When the Sb$_{Se}$ defect in Y$_{2}$CSe [P6$_{3}$/mmc] (1 in 8) is calculated with WC (remark: doubtful: it includes the strain energy of another functional's geometry), the substitution energy is 3.1 eV.
When CeCl6Cs2(0001) surface [P-3m1] (6.0 Å thick layer) is calculated with HSE06, the calculated min. direct gap is 3.547 eV.
When Hf$_{2}$ZnC [P6$_{3}$/mmc] is calculated with GGA-PBEsol, the lowest zone-center optical phonon frequency (negative if imaginary) is 32.58 cm^-1.
We ran GGA-PBEsol on NbW$_{7}$ [P4/mmm] and found that its DOS within ~0.4 eV of E$_{F}$ is 0.416 states/eV per atom.
We ran r²SCAN on the Sr$_{K}^{0}$ defect (site 1 of 2) in K$_{2}$SrSnCl$_{6}$ [R3] (30-atom cell) and found that its mean outward NN displacement Δr around the defect is -0.275 Å and its greatest distance moved by any host atom is 1.000 Å.
When the V$_{Mn}^{0}$ defect in MnWN$_{2}$ [P6$_{3}$/mmc] (32-atom cell) is calculated with GGA-PBEsol, the DOS within ~0.4 eV of E$_{F}$ is 0.443 states/eV per atom, the spin polarization near E$_{F}$ is -7.83 %, the M$_{tot}$ per cell is 16.75 μ_B and the largest local spin magnetic moment μ$_{spin}$ is 2.257 μ_B.
We ran GGA-PBEsol on GdRuSi (100) [P4/nmm] (4.2 Å film) and found that its specific surface energy is 1.7 J/m².
When Sn$_{3}$CuAg$_{2}$ [R-3c] is calculated with GGA-PBEsol, the DOS within ~0.4 eV of E$_{F}$ is 0.366 states/eV per atom, the max. Γ phonon freq. (computed cell) is 205.6 cm^-1 and the mixing energy relative to SnCu and SnAg in the P63/mmc structure is 26.43 meV per atom.
When the Ga$_{In}$ defect in Hf$_{3}$Fe$_{2}$In$_{3}$ [P31m] (1 in 9) is calculated with BLYP, the DOS within ~0.4 eV of E$_{F}$ is 0.780 states/eV per atom.
When Mn$_{5}$FeCo$_{6}$ [Cmmm] is calculated with MEAM (force field) (remark: without LO-TO splitting), the highest phonon wavenumber at q = 0 (without LO–TO splitting) is 286 cm^-1.
We ran r2SCAN+SOC on Ga substituting for Si (9-fold site) in PdNi2Si4 [R-3m] (1 in 16) (remark: doubtful: it includes the strain energy of another functional's geometry) and found that its substitution energy is -0.1 eV.
We ran HSE06 on HgZnS$_{2}$ (11-20) [R3m] (4.0 Å film) and found that its specific surface energy is 0.2 J/m².